β-gallia [C2/m, #12], Hg_{Ga}, charge +1, spin 1, on the Ga site with 6 O at a mean 2.00 Å, about Cs symmetry, nucleus: Ga with 6 O at 1.92 to 2.08 Å, 3.14 Å from the atom with the most spin, mean of 2 alike by DD-PBE0 on HSE06 geometries (remark: the isotropic part lacks core polarization) -> isotropic ⁶⁹Ga hyperfine coupling a -25.1 MHz, axial ⁶⁹Ga hyperfine coupling b (A∥ = a + 2b) 0.29 MHz
amorphous In-Ga-Zn-O (In:Ga:Zn = 1:4:1), Ga atom (bonded to 5 O at 1.85 to 2.26 Å), defect-free, quenched sample 3 by HSE06 on r²SCAN geometries (remark: such values missed their lab check; a learned potential made the glass) -> quadrupole coupling C_Q of ⁷¹Ga -18.6 MHz
reaction Ir(C2H4)2(acac)* → Ir(C2H4)2* + acac* on Ir(211) precovered with 2.2 Si per nm², 1.82 nm² cell, acac: acetylacetonate by harmonic transition-state theory on RPBE//rev-vdW-DF2 (remark: an adsorbed state may be short-lived; may be too fast, as any rise to the separated fragments isn't counted) -> log10 of the forward rate constant in s⁻¹ (200 °C) 10.7, log10 of the forward rate constant in s⁻¹ (300 °C) 11.1, log10 of the forward rate constant in s⁻¹ (400 °C) 11.4
4H-carborundum, Fᵢ–Mg_{Si} complex, on the quasi-cubic site of Si, net spin 1 μB at charge 0 and 0 μB at charge -1 by DD-r²SCAN (remark: the carrier changes its orbital on the way; one vibration describes it poorly; from an extrapolated curve; such barriers missed their lab check, and real ones can be far lower) -> classical capture barrier from the configuration-coordinate curves (hole capture at charge -1) 0.71 eV
a Ge dangling bond (backed by two Ge and one O) with added Cl near the interface of Al2O3 on Ge(001), 0.2 Å into the Ge from interface 2, the lower (001) face of Ge against Al2O3 by r²SCAN (remark: one site in one model; the site was built around H, so may be tight; a lower structure may be missing; not checked against measurements) -> passivation reaction energy (negative if exothermic) exchanging atoms with Cl2 molecules (Fermi level at mid-gap of Ge) -0.56 eV, passivation reaction energy (negative if exothermic) from HCl, releasing 1/2 H2 (Fermi level at mid-gap of Ge) 0.40 eV
β-trisilicon tetranitride, Tc_{Si}, charge -2, spin 1/2, about C1 symmetry, nucleus: N with 2 Si at 1.64 Å and 1 Tc at 2.05 Å, 2.05 Å from the atom with the most spin by PBEsol on HSE06 geometries (remark: the sign means little, as η is near 1) -> quadrupole coupling eQVzz/h of ¹⁴N -1.09 MHz
monoclinic hafnium dioxide, Cuᵢ–Zr_{Hf} complex, charge 0, spin 1/2, about C1 symmetry, nucleus: Zr with 7 O at 2.10 to 2.32 Å and 1 Cu at 2.55 Å, part of the defect and with the most spin by PBEsol on HSE06 geometries (remark: hardly checked against measurements for such a metal; this charge is never the stable one; the orbital term is left out, and may be large; the isotropic part lacks core polarization) -> axial ⁹¹Zr hyperfine coupling b (A∥ = a + 2b) -12.0 MHz
initially bare Si-Co-Si-trilayer-terminated CoSi₂(111) after adsorption of 24.6 O per nm², removal of one surface atom as SiO(g), 1.10 nm² cell by r²SCAN+rVV10 (remark: not checked against measurements; a rebuilt layer, which a real surface needn't reach; an upper bound; the slab may be too thin) -> removal energy (at the easiest site found, with any ligands taken from the surface) 6.28 eV
amorphous InGaZnO4 of low density (4.75 g/cm³), H atom (neighbours Zn at 1.77 Å (which has 3 O), In at 1.88 Å (4 O); nearest O at 2.80 and 2.83 Å) at an O vacancy with one H 3.1 Å away (charge 0; as H on metal; the missing O was bonded to 1 In, 1 Ga and 1 Zn; the metals nearest to the vacant site are In at 1.7 Å, Zn at 2.2 Å, Zn at 3.2 Å, In at 3.4 Å and Ga at 3.4 Å) by r²SCAN (remark: a learned potential made the glass; this form is never the stable one in HSE06) -> net s spin on the atom (in its PAW sphere) 0.007 electrons
an In dangling bond (backed by two As and one O) near the interface of Al2O3 on In-terminated InAs(001), 0.7 Å into the InAs from interface 2, the lower cation-terminated (001) face of InAs against Al2O3, total charge 0, reaction: In• + NH3 → In-NH2 + H by RPBE (remark: one path at one site in one model; the released atom ends up bonded, not free; more than one step, with one saddle converged; a carrier stays in the bands, so the reacting atoms have another charge; not checked against measurements) -> forward barrier 2.27 eV, reverse barrier 0.96 eV
ordered In₀.₅Al₀.₅P [P4̄m2, #115], W_{Al}, with the pure elements as reservoirs by rev-vdW-DF2 with HSE06 band edges (remark: not checked against measurements) -> formation energy with Fermi level in mid gap 3.59 eV, most stable charge with Fermi level in mid gap 1 e
SiHI₂ adsorbed on the mixed cobalt/silicon-terminated (100) face of CoSi already covered with 3.4 CO species per square nanometer, 1.17 nm² cell by rev-vdW-DF2 -> net Bader charge on the adsorbate -0.06 e, work function change on adsorption -0.17 eV, highest harmonic wavenumber of the adsorbate 1817 cm-1
alpha-quartz silicon(IV) oxide, Sn_{Si}–Al_{Si} complex, net spin 1 μB at charge 0 and 0 μB at charge -1 by HISS (remark: the pair isn't bound at some charges; from an extrapolated curve; such barriers missed their lab check, and real ones can be far lower) -> classical capture barrier from the configuration-coordinate curves (hole capture at charge -1) 0.20 eV
Ru [P63/mmc], Mn-O pair (Mn on Ru's site and interstitial O), 96-site supercell, 1.80 Å apart, sharing no host neighbours, O beside 3 Ru by RPBE on rescaled r²SCAN geometries (remark: not checked against measurements; the functionals find different magnetic states) -> binding energy (positive if they attract) 0.681 eV
reaction Rh(MeCp)(chd)* → Rh(cyclo[CH2CHCHCHCHCH])(MeCp)* + H* on Rh(111) precovered with 10.2 H per nm², 1.57 nm² cell, chd: 1,3-cyclohexadiene by harmonic transition-state theory on optB88-vdW//rev-vdW-DF2 (remark: the same calculation in rev-vdW-DF2 missed its lab check on clean surfaces' barriers; any barrier to entering the layer is left out; may be too fast, as any rise to the separated fragments isn't counted) -> log10 of the reaction probability per collision from the gas (300 °C, if the layer doesn't block it) -0.1
Pb-for-N substitution in a suspended h-BN monolayer by dielectric-dependent range-separated hybrid r²SCAN (remark: the conduction band edge is a weakly bound state; such values missed their lab check) -> transition level below conduction band (+2/+1) 7.84 eV, transition level below conduction band (+1/0) 5.00 eV, transition level below conduction band (0/-1) 2.49 eV
the reaction BI* → B* + I* on Mo(111) by harmonic transition-state theory on r²SCAN+rVV10//rev-vdW-DF2 (remark: the same calculation in rev-vdW-DF2 missed its lab check on barriers; no saddle, as the path falls straight to the products; a reactant or product has no intact minimum) -> log10 of the backward rate constant in s⁻¹ (300 °C, per site at unit coverages) -41.6
amorphous In-Ga-Zn oxide (In:Ga:Zn = 2:3:1), O atom (bonded to 2 Ga and 1 Zn; 3.03 Å from the defect) at interstitial H (charge -1; as H on metal; nearest metals Zn at 1.7 Å, Zn at 2.0 Å, In at 2.4 Å, In at 2.8 Å and Ga at 3.6 Å) by r²SCAN (remark: not checked against measurements; a learned potential made the glass; usually not the lowest form at this charge; includes a lasting rearrangement of the glass; without the cell's charged background, about 0.2 eV higher per unit of positive charge; with the core hole its sign may differ) -> initial-state O 1s binding-energy shift (relative to its element's mean in the defect-free film) -0.02 eV, initial-state O 1s binding-energy shift (relative to the same atom without the defect) -0.03 eV
amorphous In-Ga-Zn-O (In:Ga:Zn = 1:1:4), Zn atom (bonded to 4 O; 3.44 Å from the defect) at interstitial H (charge -1; as a hydroxyl; nearest metals Zn at 2.5 Å, In at 2.6 Å, Zn at 2.9 Å, In at 2.9 Å and Zn at 3.4 Å) by r²SCAN (remark: such values missed their lab check; a learned potential made the glass; metals trap two of the electrons, and in HSE06 such forms are almost never as stable as charge +1; includes a lasting rearrangement of the glass; the sign means little, as η is near 1) -> quadrupole coupling C_Q of ⁶⁷Zn -20.0 MHz, field-gradient asymmetry η 0.95
amorphous indium gallium oxide with an atomic In:Ga ratio of 2:1, H atom (neighbours Ga at 1.67 Å (which has 4 O), In at 2.06 Å (5 O); nearest O at 2.55 and 2.74 Å; H at 2.26 Å) at an O vacancy holding two H (charge 0; as two H on metals; the missing O was bonded to 1 In and 2 Ga; nearest metals Ga at 1.9 Å, Ga at 2.0 Å, In at 2.5 Å, In at 3.1 Å and In at 3.3 Å) by r²SCAN (remark: such values missed their lab check, which had only other elements; a learned potential made the glass) -> quadrupole coupling C_Q of ²H 0.072 MHz, field-gradient asymmetry η 0.07
BSG dielectric containing four boron atoms per 15 silicon atoms (represented by Si₃₀B₈O₇₂), reaction Si-O + HCl → Si-Cl + H-O of one molecule with one Si-O bond, at one 1.62 Å bond picked as typical, with the attacked Si bonded to 4 O, and the leaving O to 2 Si at an angle of 151° to the bond by PBE0-D3(BJ) on r²SCAN+rVV10 geometries (remark: the glass is a bond-switching model) -> calculated gap of the cell at Γ (before the molecule comes) 8.25 eV, calculated gap of the cell at Γ (with the molecule beside it, before it reacts) 8.15 eV, calculated gap of the cell at Γ (at the transition state) 7.25 eV, calculated gap of the cell at Γ (in the product) 7.83 eV
AlN (aluminium nitride) [F4̄3m, #216], in shear on (111) along [-1-12], other stresses relaxed by r²SCAN (remark: past the first instability in r2SCAN) -> stiffness of the softest long-wavelength acoustic wave (at 21% shear strain) -8.3 GPa, stiffness of the softest long-wavelength acoustic wave (at 31.5% shear strain) -46.3 GPa
the reaction vtms* → Si(CH3)3* + CH2CH* on Al/Cu-terminated θ-CuAl2(101), vtms: vinyltrimethylsilane, SiC5H12 by r²SCAN+rVV10//rev-vdW-DF2 (remark: not checked against measurements) -> reaction energy (each species adsorbed separately) -0.11 eV
an adatom of Fe on free-standing monolayer 2H-MoTe2 by HSE (remark: the same atoms are lower as another defect; the spin is unsure; may be a broken-symmetry spin state; such sites, shapes and spins missed their lab check) -> net spin moment (charge -1) 3 μB
Al–N bond cleavage in Al(NH₂)₂(NH₃)-NHAl(NH₂)₂(NH₃) (a cluster model of AlN) by HF₂⁻ in aqueous solution, 3 further explicit waters, etchant at 1 mol/L, a path on which the metal first binds the new group by PBE0-D3(BJ)/SMD//B3LYP-D4 (remark: this method missed its lab check; the change with temperature is unreliable; the metal has fewer neighbors than in many solids, so may react far more easily than its film; the metal may hold too few waters; ωB97M-V's barriers on metals are below measured ones; forms with a further bridge, which can be much lower, were left out) -> log10 of the Eyring rate per bond in s⁻¹ (80 °C, 1 mol/L of etchant) 5.9
thermal ALD of Ni2Si on Ni-terminated δ-Ni2Si(100) (axes b < a < c) from Ni(EtCp)2, then Si2H6, doses: 10 Pa for 2 s then 100 Pa for 10 s, with 5 s purges by a mean-field microkinetic model on r²SCAN+rVV10//rev-vdW-DF2 (worse than guessing on published processes) (remark: this model missed its lab check; growth from the precursor alone may be false; the model has no sink for the precursor's carbon, so any that stays limits growth; saturation is unsure, as dense layers rebuild the surface; no growth of Ni2Si, with solid C favoured; that may be false, as this functional puts deposition too far uphill) -> net Ni growth per cycle (300 °C) 0.00 atoms/nm², net Si growth per cycle (300 °C) 0.00 atoms/nm²
W [Pm-3n], Si migration by the interstitial mechanism by RPBE on r²SCAN geometries (remark: the same calculation in r2SCAN missed its lab check) -> energy of the highest saddle above the substitutional guest 4.99 eV
the reaction Al(CH3CH(CH2)CH3)3* → Al(CH3CH(CH2)CH3)2* + CH3CH(CH2)CH3* on Al/Ni-terminated NiAl(110) precovered with 2.4 Me-amd per nm², 1.64 nm² cell, Me-amd: N,N'-dimethylacetamidinate by rev-vdW-DF2 (remark: this method missed its lab check on clean surfaces' barriers; it may split as it lands; the layer rearranges into a higher form than its reference, and a lower one may exist) -> activation barrier from the adsorbed reactant 0.76 eV
H-decorated V_O near the interface between the (100) face of orthorhombic Hf₀.₅Zr₀.₅O₂ and amorphous SiO₂, 5.7 Å into the amorphous SiO2 from interface 1 by r²SCAN (remark: one site in one model; a metastable level in HSE06; the passivant doesn't stay bonded at the defect; includes a wider rearrangement of the stack; its depth differs with its charge; the same calculation in HSE06 missed its lab check) -> transition level above valence band of orthorhombic Hf0.5Zr0.5O2 (+3/+2) 2.64 eV
2H-WSe2 (P63/mmc) with F on 2.08% of the Se sites (6.7×10²⁰ cm⁻³), bulk layered crystal, periodic array of neutral dopants, at the undoped r2SCAN+rVV10 lattice, site symmetry m, no spin-orbit coupling by TASK on r²SCAN+rVV10 geometries (remark: not checked against measurements; another form is close in energy, and other methods may prefer it) -> share of the conduction band edge on F 0.7 %, spin splitting of the conduction band edge (minority minus majority) -0.002 eV
amorphous In-Ga-Zn oxide (In:Ga:Zn = 5:1:3), In atom (bonded to 5 O; 3.57 Å from the defect) at an O vacancy holding one H (charge +1; as H on metal; the missing O was bonded to 4 In; nearest metals In at 2.0 Å, In at 2.0 Å, In at 2.3 Å, In at 3.6 Å and In at 3.6 Å) by r²SCAN (remark: such values missed their lab check, which had only other elements; a learned potential made the glass) -> quadrupole coupling C_Q of ¹¹⁵In -334 MHz, field-gradient asymmetry η 0.19
ordered InAs₀.₂₅P₀.₇₅ [P4̄3m, #215], Ptᵢ, an ordered alloy by HSE -> distance from the Pt atom to its nearest neighbour, P (charge +1) 2.30 Å